Simulation summary

Task: estimate the r2SCAN-D4/SMD//B3LYP-D4 result for the aqueous cleavage of the Si-O bond of Si(OH)3-OAl(OH)2(H2O) (a cluster model of a silicate of Al) by acid hydrolysis with H3O⁺ (3 further explicit waters, etchant at 1 mol/L, associative path) (remark: this method missed its lab check; includes the metal's uptake of water; the metal may hold too few waters; forms with a further bridge, which can be much lower, were left out).
Answer: free energy of the pre-reaction complex with respect to the isolated reactants at 25 °C -19.6 kJ mol⁻¹, Gibbs free energy of the first intermediate (adduct) relative to the separated reactants at 25 °C 43.3 kJ mol⁻¹, Gibbs energy ΔG of transition state 2 (transfer of hydrogen) relative to the infinitely separated reactants at 25 °C 54.3 kJ mol⁻¹, Gibbs free energy of the second intermediate (adduct) relative to the separated reactants at 25 °C 46.9 kJ mol⁻¹, relative Gibbs energy of TS3 (Si-O scission, 25 °C, separated reactants = 0) 50.7 kJ mol⁻¹ and product-complex free energy at 25 °C, referenced to the free reactants 1.8 kJ mol⁻¹

Task: estimate the r2SCAN-D4//ωB97X-D3(BJ) result for the gas-phase protolysis Rh(C2H4)2(acac) + HCOOH → Rh(C2H4)2(HCOO) + Hacac (Hacac: acetylacetone (enol), acac: acetylacetonate) (remark: the same calculation in ωB97M-V missed its lab check on transition metals' reaction enthalpies).
Answer: reaction enthalpy ΔHr (298 K) 44.1 kJ mol⁻¹

Q: What does r2SCAN give for the H-B pair (H_i–B_N) in hexagonal boron nitride (at the measured lattice, charge -1, Cs symmetry, local vibrational mode: the only one, mainly a stretch of B-H)?
A: The fractional contribution of the defect's hydrogen atom to the kinetic energy of the mode is 0.92, the fractional contribution of the defect's boron atom to the kinetic energy of the mode is 0.08 and the tilt of the defect H atom's oscillation direction away from the c-axis is 43 deg.

Task: estimate the r2SCAN+rVV10//rev-vdW-DF2 result for Ir(CO)2(acac) adsorbed on the (111) facet of Ir (acac: acetylacetonate) (remark: the same calculation in rev-vdW-DF2 missed its lab check).
Answer: energy of adsorption (negative = exothermic) -3.57 eV and formation energy w.r.t. Ir(s) + CH4(g) + H2O(g) + H2(g) 7.44 eV

Task: estimate the B2GP-PLYP-D3(BJ)//ωB97X-D3(BJ) result for gaseous HfCp2Me2 (name: bis(cyclopentadienyl)dimethylhafnium) (remark: not checked against measurements).
Answer: VIE 8.40 eV and adiabatic ionization energy 7.78 eV

Q: What does HSE06 give for the H-vacancy pair (H_i–V_Ga) in wurtzite gallium(III) nitride (No. 186) (total magnetic moment 2 μB for q = 0 and 1 μB for q = -1) (remark: the spin is unsure; such energies were too low in their lab check)?
A: The classical (Franck-Condon) emission energy for radiative electron capture at charge 0 is 1.34 eV, the vertical photoionization energy for electron emission from charge state -1 is 2.41 eV, the vertical transition energy for radiative hole capture, initial charge state -1 is 0.81 eV and the E_opt (vertical), hole photoionization to the valence band from charge 0 is 1.87 eV.

Q: What does optB88-vdW//rev-vdW-DF2 give for the reaction RhCl3* + Zn* → RhCl2* + ZnCl* on the Rh(111) surface (remark: the same calculation in rev-vdW-DF2 missed its lab check)?
A: The transition-state energy relative to the separately adsorbed reactants is 0.07 eV.

Task: estimate the harmonic transition-state theory on r2SCAN+rVV10//rev-vdW-DF2 result for cyclo[CCH(O)CH2CH2CHCH]* → cyclo[CCH(O)CH2CHCHCH]* + H* on Ru(10-11) (remark: the same calculation in rev-vdW-DF2 missed its lab check on barriers).
Answer: log10 of the forward rate constant in s⁻¹ at 200 °C 11.2, log10 of the forward rate constant in s⁻¹ at 300 °C 11.6, log10 of the forward rate constant in s⁻¹ at 400 °C 11.9 and log10 of the backward rate constant in site⁻¹ s⁻¹ at 300 °C and unit coverages 6.2

Task: estimate the r2SCAN on HSE06 geometries result for the H-Ge pair (H_i–Ge_Si) in alpha-quartz silicon dioxide (charge 0, spin 1/2, about C1 symmetry, nucleus: O with 1 Si at 1.62 Å and 1 Ge at 1.80 Å, 1.8 Å from the atom with the most spin) (remark: this charge is never the stable one).
Answer: ¹⁷O NQCC -5.12 MHz and net unpaired spin inside the atomic Voronoi polyhedron 0.111 electrons

Task: estimate the scalar-relativistic r2SCAN result for a pair of neutral Li and Br atoms in vacuum (different orbitals for different spins, lowest state found).
Answer: N↑ − N↓ at 0.1 Å separation 2, N↑ − N↓ at 0.2 Å separation 0.00, N↑ − N↓ at 0.25 Å separation 0.00, N↑ − N↓ at 0.3 Å separation 0.00, N↑ − N↓ at 0.35 Å separation 0.00 and N↑ − N↓ at 0.4 Å separation 0.00

Q: What does r2SCAN+rVV10 give for B2H6 adsorbed on bare Mo(110) (coverage 0.89 per nm², reacted: split into B2H5 (on Mo) and H (on Mo), 2 B-H bonds opened)?
A: The q_Bader(adsorbate), summed over its original atoms is -1.46 e and the ΔWF on adsorption is -0.10 eV.

Q: What does LDA give for wurtzite GaN doped with 33.3% Y on the cation sites ((0001) epitaxial film, 0% biaxial strain, alloy modeled by one Ga32Y16N48 SQS) (remark: not checked against measurements)?
A: The stiffened longitudinal acoustic velocity along c is 6.47 km/s.

Task: estimate the rev-vdW-DF2 result for CCCC(ads) → 2 C2(ads) on RhAl(110) with Al/Rh termination (remark: not checked against measurements).
Answer: surface reaction energy ΔE, each adsorbate in its own cell -0.47 eV

Task: estimate the HSE06 result for rock-salt ScSe (Fm-3m) (r2SCAN structure) (remark: the lattice has imaginary phonons at 295 K in one or more functionals).
Answer: ρ₀λ product (constant mean free path approximation) 9.52 ×10⁻¹⁶ Ω m²

Task: estimate the LAK on r2SCAN geometries result for an O atom (bonded to 2 In and 2 Zn at 1.95 to 2.51 Å) in In-Ga-Zn oxide (amorphous, 4:2:3 metal atomic ratio) (melt-quench model no. 1, without defects) (remark: such values missed their lab check; a learned potential made the glass).
Answer: ¹⁷O QCC (C_Q) -2.98 MHz

Task: estimate the HSE06 result for V_O near the a-SiO2/a-InGaZnO4 interface (site in the amorphous InGaZnO4 film, 4.2 Å off interface 1, bonds to 1 gallium and 2 indium) (remark: one site in one model; the glass itself may hold the carrier; a nearby site is lower; a lower state of another sort isn't counted; not converged with the cell's size; a lower structure may be missing; this method missed its lab check; includes rebonding).
Answer: mass-weighted structural difference between the equilibrium geometries in charge states +2 and 0 18.2 amu^½ Å